GeO8Si2W (C2/m, #12), +1% strain applied along the [010] axis by PET-OMat-S (machine-learned potential) → strain energy 1.163 meV atom⁻¹, uniaxial stress σ (positive in tension) 3.942 GPa
Pb2S3Se3Sn4 (Pm, #6), -0.5% strain applied along the [001] axis by LDA → strain energy 0.079 meV atom⁻¹, uniaxial stress σ (positive in tension) -0.269 GPa
C2Cd2Co3Ni3 (P4mm, #99), (110) biaxial strain, ε = +1% by LDA (remark: doubtful) → strain energy 2.660 meV atom⁻¹, average in-plane stress (tensile positive) 3.817 GPa
Ni3Ru5 (Pmm2, #25), (001) biaxial strain, ε = -2.4% by PET-OMat-S (machine-learned potential) → strain energy 23.36 meV atom⁻¹, average in-plane stress (tensile positive) -12.64 GPa
4H-CGe, (0001) biaxial strain, ε = +2% by MACE-MPA-0 (machine-learned potential) → strain energy 13.39 meV atom⁻¹, average in-plane stress (tensile positive) 8.480 GPa
CoGeNi3Si3 (Pm, #6), biaxially strained by +2% in the (001) plane, cell otherwise fixed by PBEsol → strain energy 12.27 meV atom⁻¹, average in-plane stress (tensile positive) 7.830 GPa
WC-type MoN, (0001) biaxial strain, ε = +1.6% by PET-MAD-S 1.6 (machine-learned potential) → strain energy 7.702 meV atom⁻¹, average in-plane stress (tensile positive) 7.569 GPa
calcio-olivine (Ca2O4Si), biaxially strained by -4.5% in the (001) plane, cell otherwise fixed by rigid-ion Morse (force field) → strain energy 39.31 meV atom⁻¹, average in-plane stress (tensile positive) -11.35 GPa
AuCuSn2 (Pmma), +3% shear strain between [100] and [001] by PET-OMat-S (machine-learned potential) → strain energy 1.514 meV atom⁻¹, shearing stress 0.717 GPa
WMoTe4 (P-6m2), +4.5% biaxial strain in the (0001) plane by rev-vdW-DF2 (remark: doubtful) → strain energy 44.37 meV atom⁻¹
Al3Co (P4/mmm, #123), +1.2% strain applied along the [100] axis by PET-OMat-S (machine-learned potential) → strain energy 1.140 meV atom⁻¹, uniaxial stress σ (positive in tension) 2.088 GPa
S2W, sheet, in-plane uniaxial ε = +1.6%, ⊥ shortest lattice translation by PBEsol → strain energy 3.265 meV atom⁻¹, σ2D (uniaxial, tensile positive) 2.262 N/m
Ge2Sc2Te5 (P-3m1, #164), -1% strain applied along the [1-100] axis by rev-vdW-DF2 → strain energy 0.627 meV atom⁻¹, uniaxial stress σ (positive in tension) -0.667 GPa
As3Ga2In4Sb3 (P-4m2, #115), +2% strain applied along the [110] axis by PET-OMAD-S (machine-learned potential) → strain energy 1.520 meV atom⁻¹, uniaxial stress σ (positive in tension) 0.847 GPa
CsAuTe (Pmma), -2.4% biaxial strain in the (001) plane by PET-OMat-S+D3(BJ) (machine-learned potential) → strain energy 2.180 meV atom⁻¹, average in-plane stress (tensile positive) -0.380 GPa
S3Se5Sn4 (Cm, #8), (010) biaxial strain, ε = -3% by LDA → strain energy 12.31 meV atom⁻¹, average in-plane stress (tensile positive) -2.885 GPa